Calculated properties

According to RPBE on r²SCAN geometries, palladium diffusion via vacancies in RuSi in #221 (substitutional on the Ru site, paired with a Ru vacancy, chemical potentials limited by the elemental phases or spontaneous vacancy formation, competing compounds neglected) (remark: the same calculation in r2SCAN missed its lab check; may not be converged with the cell's size; an upper bound; diffusion in real samples may be far faster) has an activation energy of diffusion with equilibrium vacancies (Ru-rich) of 4.33 eV and an activation energy of diffusion with equilibrium vacancies (Si-rich) of 3.86 eV.